matteuccite (NaHSO$_4$·H$_2$O) by r2SCAN meta-GGA -> magnetization M 0.0 μB/atom
LiSc5S8 in P-1 by r2SCAN meta-GGA -> magnetization M 0.0 μB/atom